Computed values

Cd$_4$SeTe$_3$ [Pm, No. 6], substitutional Al impurity at the Cd site (site 2 of 4), substituted fraction x = 1/16
functional: PBEsol+D3(BJ)
remark: doubtful: it includes the strain energy of another functional's geometry
substitution energy: 0.4 eV

Sn$_3$Ge$_4$SeTe$_6$ [Cm, No. 8], substitutional Ga impurity at the Ge site (site 1 of 4), substituted fraction x = 1/12
functional: r²SCAN
remark: doubtful
substitution energy: -0.2 eV

LuY$_2$LaO$_6$ [P3m1, No. 156], substitutional Sn impurity at the Lu site, substituted fraction x = 1/4
functional: SevenNet-l3i5+D3(BJ) (machine-learned potential)
substitution energy: 6.1 eV

AlGa$_3$N$_4$ [P3m1, No. 156], substitutional P impurity at the N site (site 1 of 4), substituted fraction x = 1/16
functional: PBE+D3(BJ)
remark: doubtful: it includes the strain energy of another functional's geometry
substitution energy: 2.8 eV

W$_2$TaN$_3$ [R32, No. 155], substitutional Ti impurity at the Ta site, +2% biaxial strain in the (0001) plane, 1/4 doping
functional: revPBE
remark: doubtful: it includes the strain energy of another functional's geometry
substitution energy: -2.0 eV

AlGa$_3$In$_2$N$_6$ [Cm, No. 8], substitutional Sn impurity at the In site (site 2 of 2), substituted fraction x = 1/6
functional: GGA-PBEsol
substitution energy: 0.9 eV

InTe [P63/mmc], Pb substituting for In, 1 in 16
functional: LDA
remark: doubtful: it includes the strain energy of another functional's geometry
substitution energy: 0.9 eV

Ga$_5$InP$_2$As$_4$ [P3m1, No. 156], substitutional Zn impurity at the Ga site (site 5 of 5), substituted fraction x = 1/15
functional: GGA-PBEsol
substitution energy: 0.5 eV

GaInO$_3$ [P1, No. 1], substitutional Al impurity at the Ga site (4-fold site), substituted fraction x = 1/6
functional: GGA-PBEsol
remark: doubtful: it includes the strain energy of another functional's geometry
substitution energy: -2.5 eV

In4P3As [Pm], N substituting for P (site 3 of 3), 1 in 12
functional: GGA-PBE
substitution energy: 1.4 eV

YScPt2Bi2 [P-4m2], Sb substituting for Bi (site 2 of 2), 1 in 8
functional: r²SCAN
substitution energy: -0.7 eV

AlGa3Sb4 [P-43m], Cd substituting for Ga, 1 in 12
functional: MACE-MPA-0 (machine-learned potential)
substitution energy: 0.4 eV

Mo$_2$S$_2$SeTe [P3m1, No. 156], substitutional Al impurity at the Mo site (site 4 of 4), substituted fraction x = 1/12
functional: LDA
substitution energy: 2.5 eV

Ru$_2$MoNb [P4/mmm, No. 123], substitutional Zr impurity at the Nb site, substituted fraction x = 1/8
functional: GGA-PBEsol
substitution energy: -0.3 eV

α-trisilicon tetranitride, substitutional C impurity at the N site (site 1 of 4), substituted fraction x = 1/16
functional: PBE+D3
remark: doubtful: it includes the strain energy of another functional's geometry
substitution energy: 3.5 eV

zinc-blende SiGe, substitutional Bi impurity at the Si site, substituted fraction x = 1/16
functional: rev-vdW-DF2
remark: doubtful: it includes the strain energy of another functional's geometry
substitution energy: 1.4 eV